DFT-HSE06 predicts that tetragonal Fr2MoOBr5 (I4mm, tetragonal) has a formation energy of -1.50 eV/atom.

DFT-HSE06 gives orthorhombic Ga2Al2PAs3 (Fmm2, orthorhombic) a formation energy of -0.57 eV/atom.

DFT-PBEsol gives Sc2SbP (P63/mmc) a formation energy of -1.26 eV/atom.

r2SCAN+SOC predicts that orthorhombic HfTi3 (Cmcm, orthorhombic) has a formation energy of 0.03 eV/atom.

DFT-r2SCAN predicts that CaMg2Sb2O8 (P-3) has a formation energy of -2.13 eV/atom.

SevenNet-l3i5 (machine-learned potential) gives orthorhombic BaCdAg2Zn (F222, orthorhombic) a formation energy of -0.21 eV/atom.

DFT-HSE06 predicts that orthorhombic HfZr2Pt3Sn3 (Amm2, orthorhombic) has a formation energy of -0.96 eV/atom.

DFT (LDA) gives orthorhombic Ba4BiCl5 (Immm, orthorhombic) (remark: doubtful: it includes the strain energy of another functional's geometry) a formation energy of -2.26 eV/atom.